DFT results

## AlIrV6 (Pm-3), neutral Ir_Al, 32-atom simulation cell
DFT (PBEsol) results
density of states within about 0.4 eV of the Fermi energy: 0.954 states/eV per atom

## Ti2N2S (P6_3/mmc)
SG4 results
density of states within about 0.4 eV of the Fermi energy: 0.058 states/eV per atom

## CuAu5Mn (P4/mmm)
HSE06 hybrid DFT results
density of states within about 0.4 eV of the Fermi energy: 0.202 states/eV per atom
largest local magnetic moment (spin contribution): 4.614 μB

## InPd14Sb (P4/mmm)
BEEF-vdW results
density of states within about 0.4 eV of the Fermi energy: 1.102 states/eV per atom

## CuSr (P6_3/mmc), Zn_Cu (site 2 of 2), site fraction 1/16
HSE06 hybrid DFT results
remark: doubtful
density of states within about 0.4 eV of the Fermi energy: 0.510 states/eV per atom

## Cu2Al3 (P-3m1), Hg substituting for Al (11-fold site), 1 in 18
DFT (PBEsol) results
density of states within about 0.4 eV of the Fermi energy: 0.272 states/eV per atom

## Mo2Ta (P4/mmm), neutral v_Mo (next to 10 Mo and 4 Ta), 24-atom simulation cell
DFT-LDA results
density of states within about 0.4 eV of the Fermi energy: 0.701 states/eV per atom

## RuFeCr2V12 (I4/mmm)
DFT-LDA results
density of states within about 0.4 eV of the Fermi energy: 1.080 states/eV per atom

## Heusler AlCu2Ti, Ga_Ti, doped with 12.5% gallium
DFT-LDA results
density of states within about 0.4 eV of the Fermi energy: 0.409 states/eV per atom

## Ga4Ca (P-1), neutral v_Ga (site 1 of 2), 25-atom simulation cell
r2SCAN meta-GGA results
density of states within about 0.4 eV of the Fermi energy: 0.250 states/eV per atom

## SnNiSb (R-3m)
HSE06 hybrid DFT results
density of states within about 0.4 eV of the Fermi energy: 0.392 states/eV per atom

## TaSi2 (tantalum disilicide) (P3_112), Nb_Si, site fraction 1/18
DFT (PBEsol) results
density of states within about 0.4 eV of the Fermi energy: 0.344 states/eV per atom